Simulation summary

chalcopyrite zinc germanium diarsenide by PET-MAD scaled to r2SCAN+rVV10, in a cluster expansion on structures that the potential relaxed and DFT didn't => disordering temperature 1625 K, temperature of full disorder by a learned potential's cluster expansion, scaled to DFT 1681 K, share of antisites at 1000 K by a learned potential's cluster expansion, scaled to DFT 0.0 %, ordering energy by a learned potential's cluster expansion, scaled to DFT 85 meV per atom